First-principles data

Compound & Space group & Functional & Remark & Result \\
\hline
intermetallic Mo$_{2}$RhCo & No. 59 & r2SCAN meta-GGA & - & atomic volume 14 A^3/atom \\
intermetallic SrAgAu$_{4}$ & No. 187 & HSE06 hybrid DFT & - & DOS near E$_{F}$ (about ±0.4 eV) 0.277 states/eV per atom \\
Hg2SnGeAs4 & I-4 & r2SCAN meta-GGA & - & formation energy from the elements 0.0 eV atom⁻¹ \\
intermetallic MoCoIr$_{2}$ & No. 123 & rVV10 & doubtful: it includes the strain energy of another functional's geometry & formation energy from the elements -0.1 eV atom⁻¹ \\